According to r2SCAN meta-GGA, the (100) surface of perovskite SrIrO3 (Pnma) (5.6 Å film) has a surface formation energy of 1.20 J/m^2.